Calculated properties

Calculations on LiCuS (#194) with r2SCAN yield an atomic volume of 14.8 Å³ per atom.

Calculations on Fm-3m Au(110) on Fm-3m PbF2(110), fit 4 with r2SCAN+rVV10 (remark: this method failed a lab check: work of separation) yield a separation work of 0.558 J m-2.